[DFT (PBEsol)] PtNiTe2 (R3m), neutral Ni-on-Te antisite (next to 3 Ni), 28-atom cell, from the pure elements: energy of formation = 2.6 eV